{"compound": "GeSi2N4", "space_group": "Pm", "system": "neutral silicon vacancy defect (v_{Si}) (site 4 of 4), 28-atom cell, from the pure elements", "method": "PET-OMat-S+D3(BJ) (machine-learned potential)", "E_form [eV]": 11.4}
{"compound": "Pt5S2Se8", "space_group": "P-3m1", "system": "neutral selenium antisite on the sulfur site (Se_{S}), 45-atom cell, from the pure elements", "method": "PET-OMat-S (machine-learned potential)", "remark": "doubtful: it includes the strain energy of another functional's geometry", "E_form [eV]": 0.0}
{"compound": "Al3In", "space_group": "I4/mmm", "system": "neutral C interstitial, 36-atom cell, In-rich", "method": "DFT (PBE)", "remark": "doubtful: it includes the strain energy of another functional's geometry", "E_form [eV]": 1.0}
{"compound": "rutile HfO2", "space_group": "P42/mnm", "system": "neutral hafnium vacancy defect (v_{Hf}), 24-atom cell, O-rich", "method": "DFT (PBEsol)", "E_form [eV]": 6.8}
{"compound": "Ga3Sb2As", "space_group": "Imm2", "system": "neutral hydrogen interstitial (H_{i}), 30-atom cell, from the pure elements", "method": "DFT (PBEsol)", "E_form [eV]": 1.4}
{"compound": "Cd2HgS3", "space_group": "I-4m2", "system": "neutral mercury self-interstitial (Hg_{i}), under +1% of biaxial strain in the (001) plane, 30-atom cell, from the pure elements", "method": "DFT (r2SCAN)", "remark": "doubtful: it includes the strain energy of another functional's geometry", "E_form [eV]": 2.5}
{"compound": "Ag5InSnSb", "space_group": "Pmm2", "system": "neutral tin antisite on the indium site (Sn_{In}), 32-atom cell, from the pure elements", "method": "DFT (LDA)", "remark": "doubtful: it includes the strain energy of another functional's geometry", "E_form [eV]": 0.3}
{"compound": "CuS2", "space_group": "Pa-3", "system": "neutral copper vacancy defect (v_{Cu}), 24-atom cell, S-rich", "method": "PET-OMAD-S (machine-learned potential)", "E_form [eV]": 0.5}
{"compound": "Si2GeSn", "space_group": "P-4m2", "system": "neutral germanium antisite on the silicon site (Ge_{Si}), 32-atom cell, from the pure elements", "method": "SevenNet-l3i5 (machine-learned potential)", "E_form [eV]": -0.4}
{"compound": "BAl3P2As2", "space_group": "P3m1", "system": "neutral phosphorus vacancy defect (v_{P}) (next to 4 Al), 32-atom cell, from the pure elements", "method": "DFT (PBEsol)", "E_form [eV]": 3.7}
{"compound": "Sn5GeSi4", "space_group": "Cm", "system": "neutral Si vacancy (next to 3 Ge and 1 Sn), 30-atom cell, from the pure elements", "method": "PET-OMAD-S (machine-learned potential)", "E_form [eV]": -0.5}
{"compound": "AuGaO2", "space_group": "P63/mmc", "system": "neutral gallium vacancy defect (v_{Ga}), 32-atom cell, from the pure elements", "method": "DFT (PBE)", "E_form [eV]": 5.9}